DFT results

Formula, Symmetry, System, Method, Remark, Result
In, I4/mmm, "body-centred tetragonal structure, in shear on (011) along [11-1], other stresses relaxed", r2SCAN meta-GGA, "in r2SCAN the structure is unstable, or nearly so, even before it's strained", bond length d of the most stretched In–In pair at a shear strain of 4.4% 3.281 Å; bond length d of the most stretched In–In pair at a shear strain of 4.8% 3.287 Å
cubic yttrium oxide, Ia-3, "diffusion of interstitial platinum, path: the lowest for long-range travel, charge 0", HSE06 hybrid DFT, not checked against measurements, "barrier height for migration 1.57 eV; activation volume for migration (positive when the barrier increases with pressure) -8.1 Å³; strain derivative of the migration barrier for biaxial strain in the (001) plane (tensile positive), minimum over orientations 11 meV/%; strain derivative of the migration barrier for biaxial strain in the (001) plane (tensile positive), maximum over orientations 139 meV/%; lower limit over orientations of the slope of hopping barrier versus tensile strain, uniaxial loading along [110] -76 meV/%; upper limit over orientations of the slope of hopping barrier versus tensile strain, uniaxial loading along [110] 140 meV/%"
Cl-Si(111) with one Si-Cl bond on each topmost Si atom, -, "recoil ejection of Si from the surface, kick along the outward normal to the Si atom, which has 4 Si-Si bonds to the surface and lies 2.83 Å below the highest atom, 1.15 nm² cell at 0 K", r2SCAN meta-GGA, this method missed its lab check on differences between elements' cohesive energies, energy to remove a neutral Si atom to infinity without relaxation 8.93 eV
amorphous GaZnO_x (Ga/Zn = 1/5), -, "Zn atom (neighbours O at 1.90, 1.94, 1.98 and 2.11 Å; nearest metal Zn at 2.92 Å; 2.33 Å from the defect) at interstitial H (charge +1; as a hydroxyl; nearest metals Zn at 2.3 Å, Zn at 2.4 Å, Zn at 2.4 Å, Ga at 2.6 Å and Zn at 3.1 Å)", LAK ΔSCF on r²SCAN geometries, "not checked against measurements; a learned potential made the glass; includes a lasting rearrangement of the glass; without the cell's charged background, about 0.2 eV higher per unit of positive charge", Zn 2p XPS binding energy shift vs. the mean over Zn atoms in the defect-free film -0.08 eV
CF adsorbed on α-cristobalite SiO2(101) with 2.4 OSiMe3 and 2.4 OH per nm², -, "coverage 0.61 per nm², reacted: C2H3F (with CH3 from the surface, on Si)", ωB97M-V//r²SCAN+rVV10, not checked against measurements; one of several forms of this termination; other products may be lower, "reactive chemisorption energy, gas-phase reference (negative = exothermic) -2.99 eV"
non-crystalline Al2O3 layer over a non-crystalline InGaZn4O7 underlayer, -, "O atom (bonded to 1 Ga at 1.84 Å, 2 Zn at 1.95 to 2.05 Å and 1 In at 2.21 Å; 3.0 Å from the defect's centre; 4.1 Å into the amorphous InGaZn4O7 from the interface) at C on O's site with added H (charge 0; spin moment 1 μB; 1.4 Å into the amorphous InGaZn4O7 from the interface) in a stack", HSE06 ΔSCF, atoms' shifts narrowly missed their lab check; one small model of the interface; the mean of any spin-split line; includes a wider rearrangement of the stack; atoms move off their sites, ΔEB(O 1s) referenced to the average line position inside the a-InGaZn4O7 layer without the defect 0.40 eV
orthorhombic antimony selenide, -, titanium interstitial defect, r²SCAN+rVV10 with HSE06 band edges, a lower state may be missing; less sure for a partly filled d or f shell, (2+/0) defect level above the top of the valence band 1.02 eV; (2+/0) defect level below the bottom of the conduction band 0.39 eV; (0/1−) defect level above the top of the valence band 1.04 eV; (0/1−) defect level below the bottom of the conduction band 0.37 eV
an antiparallel bilayer of CdI2-type ZnBr2 on SnSe2 in AbC AcB stacking, -, "sites lettered from the bottom, anions in capitals, strained to a common lattice", rev-vdW-DF2, not checked against measurements; sensitive to the choice of valence shells, d_int (distance between the layers' facing atomic planes) 3.179 Å
GaS multilayer (N = 4) with stacking sequence (AbbA)(BccB)(AbbA)(BaaB), -, "sites lettered from the bottom, anions in capitals", rev-vdW-DF2, not checked against measurements, "lattice constant a (taken from the isolated layer and kept fixed) 3.600 Å; electrostatic potential jump from the vacuum below to the vacuum above 1.0 mV; P_2D (out of plane, positive upward) 0.009 pC/m"
3C-silicon carbide, -, "molybdenum dopant on a silicon site, 3C polytype, charge 0, spin 1, about Td symmetry, nucleus: C with 4 Si at 1.88 to 1.89 Å, 4.78 Å from the atom with the most spin, mean of 12 alike", HSE06 hybrid DFT, -, ¹³C isotropic hyperfine parameter a_iso 1.85 MHz; ¹³C anisotropic hyperfine parameter b (A∥ = a + 2b) 0.24 MHz; spin-up minus spin-down electron count in the atom's Voronoi cell 0.003 electrons; integrated s spin density inside the atomic PAW sphere 0.001 electrons; integrated p spin density inside the atomic PAW sphere 0.001 electrons
MoO2Cl2 adsorbed on GaAs(110) with one OH on each top Ga and one H on each top As, -, "coverage 0.74 per nm², intact", ωB97M-V//r²SCAN+rVV10, "not checked against measurements; the surface is metastable, as it has a lower form; at best metastable, as a reacted form is lower in r2SCAN+rVV10", binding energy to the surface (negative if bound) -1.23 eV
outward diffusion of fluorine at the Si/Ti-terminated C54-TiSi2(131) surface, -, "axes a < b < c, the most weakly bound atom of an adsorbed layer of 5.4 F atoms/nm² (4 per cell), with the others left on the surface, from its most stable site up to 2.15 Å deep to that on the surface", RPBE on rescaled rev-vdW-DF2 geometries, not checked against measurements; the saddle leads to a state with a displaced host atom, "Ea (overall, without ZPE) 0.05 eV"
α-Al2O3, R-3c, "Re on Al's site, charge +2, spin 1, about C1 symmetry, nucleus: Al with 6 O at 1.81 to 2.05 Å, 2.9 Å from the atom with the most spin", HSE06 hybrid DFT, -, aluminum-27 nuclear quadrupole coupling eQV_zz/h -3.66 MHz; quadrupole asymmetry parameter 0.24; spin-up minus spin-down electron count in the atom's Voronoi cell 0.004 electrons; integrated s spin density inside the atomic PAW sphere 0.002 electrons; integrated p spin density inside the atomic PAW sphere 0.001 electrons
reaction Sc(cyclo[C(CH2)CHCHCHCH])(MeCp)2* → Sc(MeCp)2* + cyclo[C(CH2)CHCHCHCH]* on Sc/Si-terminated ScSi(010) (axes c < a < b), -, -, r²SCAN+rVV10//rev-vdW-DF2, "this method puts whole depositions too far uphill; an adsorbate's ring lies on the surface, and has nearly left its metal", "reaction energy E_rxn, non-interacting separate adsorbates -0.29 eV"
Si3N4/Al0.25Ga0.75N stack with interfaces on the polar Al0.25Ga0.75N faces, -, Al atom (bonded to 3 N at 1.76 to 1.89 Å; 2.2 Å from the defect's centre; 1.1 Å into the Al0.25Ga0.75N from the interface at the N face (000-1) of Al0.25Ga0.75N) at an N vacancy (charge +1; 3.3 Å into the Al0.25Ga0.75N from the interface at the N face (000-1) of Al0.25Ga0.75N) in a stack, HSE06 ΔSCF, atoms' shifts narrowly missed their lab check; one small model of the interface; the frozen core made Al's shifts 12% off in test molecules, ΔEB(Al 2p) with respect to the mean EB inside the Al0.25Ga0.75N without the defect 1.01 eV
wurtzite gallium nitride, -, "pair made of a germanium dopant on a gallium site and a fluorine dopant on a nitrogen site, net spin 0 μB at charge +3 and 1 μB at charge +2", HISS, one charge is never the lowest (negative U); the pair isn't bound at some charges; such values missed their lab check, "E(q = +3, Req of q = +2) − E(q = +3, Req of q = +3) 1.57 eV"